Formula & Space group & System & Method & Remark & Conduction band minimum below the vacuum level [eV] & experiment \\
\hline
WMoO6 & Pm & sheet, 1 layer & HSE06@PBE & doubtful & 6.47 & - \\
β-Ge3N4(0001) surface & - & 7.7 Å thick & PBEsol & - & 5.14 & - \\
TiGe2O6(001) surface & C2, monoclinic & 11.7 Å thick & revTPSS & - & 4.01 & - \\
SiO2 & - & slab cut parallel to the (001) plane, around 9 angstroms thick, outermost oxygen swapped out for selenium & SCAN & - & 3.97 & - \\
Cd2ZnS2Se & Imm2 & (010) surface, 6.1 Å film & SCAN & - & 3.71 & - \\
Be2BiI & P3m1 & (11-20) surface, 10.3 Å film & PBEsol & doubtful: the cells may differ in a second way, such as a distortion that only some of them made, so their differences needn't come from the stated change & 3.48 & - \\
Sn3S2Se4 & C2/m, monoclinic & nanosheet, 1 monolayer & r²SCAN+D3(BJ) & - & 5.18 & - \\
BiSbSe3 & - & nanosheet & HSE06 & doubtful & 5.02 & - \\
MnP2SnS6 & - & nanosheet & r²SCAN & - & 4.02 & - \\
Cd3Se2S(010) surface & Cmc2_1, orthorhombic & 3.7 Å thick & r²SCAN & - & 3.66 & - \\
GeSb2Se2Te2 & - & nanosheet & HSE06 & doubtful & 5.57 & - \\
ordered InTe0.5Se0.5 & - & nanosheet & PBEsol & doubtful & 4.11 & - \\
Al3NPAs & P3m1 & (11-20) surface, 7.3 Å film & PBEsol & - & 4.07 & - \\
BiSbSeTe2 & R3m & sheet, 1 layer & PBE+D3(BJ) & doubtful & 4.29 & - \\
PbSe & - & nanosheet & PBE & - & 3.22 & - \\
wurtzite CdTe & P63mc & (11-20) surface, 11.5 Å film & LDA & - & 4.23 & CdTe (F-43m): electron affinity 4.28 eV (p-type) \\
ordered Al0.5Ga0.5N(100) surface & P-4m2, tetragonal & 14.1 Å thick & PBE+D3(BJ) & - & 3.50 & - \\
SiPb(10-10) surface & P6_3mc, hexagonal & 3.8 Å thick & PBE & - & 4.07 & - \\
SiSSe & - & nanosheet & LDA & doubtful & 5.43 & - \\
ilmenite KSbO3(11-20) surface & - & 11.0 Å thick & HSE06 & - & 3.57 & - \\
alpha-GeTe(11-20) surface & - & 10.4 Å thick & HSE06@PBE & - & 4.05 & GeTe (R3m): electron affinity 4.2 eV (2e+20 carriers per cm³, from Al-Al2O3-GeTe junction, tunnelling) \\
orthorhombic CaCl2(001) surface & Pnnm, orthorhombic & 4.1 Å thick & r²SCAN & - & 2.03 & - \\
double perovskite Ba2YNbO6(110) surface & - & 6.0 Å thick & PBE & - & 2.71 & - \\
TiO2(B) & - & (001)-oriented surface, 6.3 Å thick & PBEsol & - & 4.40 & TiO2 (phase not stated): electron affinity 3.9 eV \\
In4GaP2As3(100) surface & Imm2, orthorhombic & 4.2 Å thick & r²SCAN & - & 3.82 & - \\
InTe & P63/mmc & sheet, 1 layer & LDA & - & 4.23 & - \\
wurtzite SnC(11-20) surface & - & H-terminated 10.7 Å slab & PBEsol & - & 2.61 & - \\
rhombohedral Sb2Se3 & R-3m, rhombohedral & nanosheet, thickness of 3 layers & r²SCAN+rVV10 & - & 4.91 & Sb2Se3 (Pnma): electron affinity 4.15 eV \\
AsSbSe2Te & R3m, rhombohedral & nanosheet, 1 monolayer & HSE06@PBE & doubtful & 4.36 & - \\
ordered InSe0.5S0.5 & Cm, monoclinic & nanosheet, thickness of 2 layers & HSE06@PBE & doubtful & 4.34 & - \\
La2O2Se & P-3m1 & (11-20) surface, 6.1 Å film & HSE06@PBE & - & 1.50 & - \\
ordered In0.5Ga0.5P(100) surface & Pmn2_1, orthorhombic & 8.0 Å thick & rSCAN & - & 4.01 & - \\